Computed values

[r²SCAN with HSE06 band edges] N2Sr2Zn [I4/mmm], point defect Sr_i, in the growth regime where the defect forms most readily: defect formation energy ΔHD,q (q = +2, EF = EV) = 1.58 eV